Simulation summary

Q: What does MACE-MPA-0 (machine-learned potential) give for HfZrIr4Zn2 (space group I-4m2)?
A: The arithmetic mean of the Voigt and Reuss shear moduli is 62.86 GPa, the aggregate Young's modulus Y (VRH) is 171.3 GPa, the C11 is 304.2 GPa, the C12 is 136.4 GPa, the C13 is 195.3 GPa and the C33 is 217.3 GPa.

Q: What does MACE-MPA-0 (machine-learned potential) give for La4Pt2Pd2AsP3 (space group Imm2)?
A: The arithmetic mean of the Voigt and Reuss shear moduli is 37.04 GPa, the aggregate Young's modulus Y (VRH) is 99.17 GPa, the largest normal-mode wavenumber at the simulation cell's Brillouin-zone center is 287.5 1/cm, the mixing energy relative to La2PtPdP2 and La2PtPdAs2 in the P-6m2 structure is 2.704 meV atom⁻¹, the Poisson's ratio (Hill) is 0.339 and the aggregate compressional wave velocity VP is 4.240 km/s.

Q: What does PET-MAD-S 1.6 (machine-learned potential) give for SrPdP (space group P63/mmc)?
A: The arithmetic mean of the Voigt and Reuss shear moduli is 33.64 GPa, the aggregate Young's modulus Y (VRH) is 87.91 GPa, the C11 is 142.6 GPa, the C12 is 79.03 GPa, the C13 is 41.28 GPa and the C33 is 99.38 GPa.

Task: estimate the PET-MAD-S 1.6 (machine-learned potential) result for BaIr2Sn2 (space group P4/nmm).
Answer: arithmetic mean of the Voigt and Reuss shear moduli 32.73 GPa, aggregate Young's modulus Y (VRH) 87.90 GPa, C11 141.1 GPa, C12 62.64 GPa, C13 77.92 GPa and C33 120.4 GPa

Q: What does GGA-PBEsol give for Sr2ZnPBi (space group Cmc21)?
A: The arithmetic mean of the Voigt and Reuss shear moduli is 24.17 GPa, the aggregate Young's modulus Y (VRH) is 60.50 GPa and the Poisson's ratio (Hill) is 0.252.

Task: estimate the GFN1-xTB (tight binding) result for MgCu2I4 (space group I-42m).
Answer: arithmetic mean of the Voigt and Reuss shear moduli 10.75 GPa, aggregate Young's modulus Y (VRH) 27.31 GPa, C11 28.38 GPa, C12 16.74 GPa, C13 14.63 GPa and C33 30.06 GPa

Task: estimate the PET-OMat-S (machine-learned potential) result for Ca2Ag4SnGe3 (space group Amm2).
Answer: arithmetic mean of the Voigt and Reuss shear moduli 21.14 GPa, aggregate Young's modulus Y (VRH) 56.62 GPa, largest normal-mode wavenumber at the simulation cell's Brillouin-zone center 237.8 1/cm, mixing energy relative to CaAg2Ge2 and CaAg2Sn2 in the I4/mmm structure 9.634 meV atom⁻¹, Poisson's ratio (Hill) 0.339 and aggregate compressional wave velocity VP 3.695 km/s

Q: What does MACE-MPA-0 (machine-learned potential) give for WTiO4 (space group P21)?
A: The arithmetic mean of the Voigt and Reuss shear moduli is 60.17 GPa, the aggregate Young's modulus Y (VRH) is 160.8 GPa, the Poisson's ratio (Hill) is 0.336, the aggregate compressional wave velocity VP is 5.671 km/s, the polycrystalline shear wave velocity is 2.818 km/s and the θD^el is 425.9 K.

Q: What does MACE-MPA-0 (machine-learned potential) give for TiMnIrZn (space group F-43m)?
A: The arithmetic mean of the Voigt and Reuss shear moduli is 59.26 GPa, the aggregate Young's modulus Y (VRH) is 159.4 GPa, the C11 is 203.8 GPa, the C12 is 155.7 GPa, the C44 is 106.6 GPa and the Poisson's ratio (Hill) is 0.345.

Q: What does SevenNet-l3i5 (machine-learned potential) give for KHfO3 (space group C2/c)?
A: The arithmetic mean of the Voigt and Reuss shear moduli is 10.61 GPa, the aggregate Young's modulus Y (VRH) is 29.23 GPa, the Poisson's ratio (Hill) is 0.378, the aggregate compressional wave velocity VP is 3.247 km/s, the polycrystalline shear wave velocity is 1.439 km/s and the θD^el is 187.3 K.

Task: estimate the MACE-MPA-0 (machine-learned potential) result for Bi2InS4I (space group C2/m).
Answer: arithmetic mean of the Voigt and Reuss shear moduli 15.94 GPa, aggregate Young's modulus Y (VRH) 39.97 GPa, Poisson's ratio (Hill) 0.254, aggregate compressional wave velocity VP 2.885 km/s, polycrystalline shear wave velocity 1.658 km/s and θD^el 180.1 K

Task: estimate the r²SCAN result for Cs2SnF6 (space group Fm-3m).
Answer: arithmetic mean of the Voigt and Reuss shear moduli 5.92 GPa, aggregate Young's modulus Y (VRH) 15.75 GPa, C11 23.41 GPa and C12 11.66 GPa